Calculated properties

K2CdBr2Cl2 (C2/m) by PET-OMAD-S (machine-learned potential) -> elastic Debye temperature 174.9 K
As4Ca3Cu2Mg2 (P-3m1) by PBEsol -> formation energy -0.87 eV per atom
AlGa3In2P6 (Pmm2) by PBEsol (remark: without LO-TO splitting) -> highest zone-center phonon frequency 436 cm⁻¹
BaCu3 (R-3m) by PBEsol -> resistivity times mean free path, ρλ (along c) 29.32 10⁻¹⁶ Ω m²
CaBe2P2 (P-3m1) by HSE06 -> theoretical band gap 1.44 eV
SnCd2ZnO4 (Imma) by r²SCAN+rVV10 -> volume 13.2 Å³ per atom
Ca4Cl5P (C2/m), -2% uniaxial strain along [100] by DD-PBE0 -> theoretical smallest direct gap 3.934 eV
AlBN2 (Pmc21), -1.2% biaxial strain in the (100) plane by optPBE-vdW -> volume 8.1 Å³ per atom